DFT-HSE06 gives antimony replacing silicon (Sb_Si) in α-quartz SiO2 (charge 0, spin 1/2, about C1 symmetry, nucleus: O with 1 Si at 1.61 Å and 1 Sb at 1.91 Å, 1.91 Å from the atom with the most spin) a ¹⁷O A_iso of -40.8 MHz, an anisotropic part b of the ¹⁷O hyperfine interaction (A∥ = a_iso + 2b) of -3.77 MHz, a CQ(¹⁷O) of -6.77 MHz, an asymmetry parameter η of 0.31, a Voronoi atomic spin population ρ of 0.022 electrons and a PAW-sphere s spin population of the atom of 0.005 electrons.
PBEsol on HSE06 geometries gives gold replacing hafnium (Au_Hf) in monoclinic HfO2 (P2_1/c) (charge -2, spin 1/2, about C1 symmetry, nucleus: O with 3 Hf at 2.08 to 2.22 Å and 1 Au at 2.09 Å, 2.09 Å from the atom with the most spin) a ¹⁷O A_iso of -43.3 MHz, an anisotropic part b of the ¹⁷O hyperfine interaction (A∥ = a_iso + 2b) of -12.5 MHz, a CQ(¹⁷O) of -2.85 MHz and a Voronoi atomic spin population ρ of 0.079 electrons.